bare Si(001)-2×1 in a supercell containing four dimers, reaction BH3(g) → BH2* + H* (dissociative adsorption) at the two atoms of one dimer (bare Si and bare Si), surface cell area 1.18 nm² by r²SCAN+rVV10 (remark: this method missed its lab check on barriers) -> activation barrier (from the adsorbed state) 0.08 eV, transition-state energy (relative to the separated reactants) -2.12 eV, reverse barrier 0.03 eV
SiO<sub>2</sub>(101) surface (α-cristobalite) bearing 4.9 OH/nm² as single silanols, reaction O-AlMe(OiPr)* + H → O-Al(OiPr)(CH2)* + H2 (hydrogen abstraction by a radical; following O-H* + AlMe2(OiPr) → O-AlMe(OiPr)* + CH4; the grafted Al is bonded to one O and one OH of the surface), surface cell area 1.63 nm² by RPBE//r²SCAN+rVV10 (remark: not checked against measurements) -> activation barrier (from the adsorbed state) 0.15 eV, transition-state energy (relative to the separated reactants) 0.23 eV, reverse barrier (from the adsorbed products) 0.39 eV, overall barrier (largest rise from any state to a later one, desorption included) 0.23 eV